alpha-aluminum(III) oxide, C–H complex (C_O–H_i), net magnetization 0 μB (q = +3), 1 μB (q = +2), metastable geometry for q = +2 by HISS + one-dimensional multiphonon theory with HSE06 coupling (remark: it has rearranged away from the named sites; one charge is never the lowest (negative U); the carrier changes its orbital on the way; one vibration describes it poorly; other routes probably dominate; the repulsion is overstated; such values missed their lab check badly, and real capture can be far faster) → hole capture cross-section σ_p at 300 K via direct multiphonon emission, defect charge q = +2 before capture 8.1e-23 cm²
Ga at the Σ7 symmetric tilt grain boundary with [0001] tilt axis and (21-30) boundary plane in hcp Ru, substituted for the most compressed Ru atom, one solute atom per 0.61 nm² of grain boundary by r2SCAN (remark: this method missed its lab check) → dopant or impurity segregation energy, bulk Ru substitutional site as zero (negative if trapped) -0.77 eV